Calculated properties

## β-Si₃N₄(0001) surface with 6.0 NH₂ groups and 6.0 NH groups per nm², etch step (*N)2(*NH)GeF + HF(g) → (*N)2GeF2···*NH2 (HF adding across the Ge-N back bond (to *NH); Ge in place of the reacting Si atom), lateral cell size: 1.50 nm²
transition-state theory on HSE06-D3(BJ)//r²SCAN+rVV10 with a CCSD(T) cluster correction results
remark: r2SCAN+rVV10 missed its lab check on barriers; a higher saddle may lie on the way
log base 10 of the number of barrier crossings per second per open site from the gas at 250 °C and 1 Torr: -4.1
log base 10 of the number of barrier crossings per second per open site from the gas at 600 °C and 1 Torr: -1.6
log10 of the elementary-step rate constant in s⁻¹ from the adsorbed state at T = 25 °C: -10.1
log10 of the elementary-step rate constant in s⁻¹ from the adsorbed state at T = 250 °C: -0.4
log10 of the elementary-step rate constant in s⁻¹ from the adsorbed state at T = 600 °C: 4.7

## gas-phase reaction InH2(NEt2) → InH(NEt2) + H
ωB97M-V//PBE0-D3(BJ) results
remark: not checked against measurements
BDE at 298 K: 304.2 kJ/mol
ΔGr at 298 K and 1 bar: 269 kJ/mol
ΔGr at 500 K and 1 bar: 245 kJ/mol
ΔGr at 700 K and 1 bar: 220 kJ/mol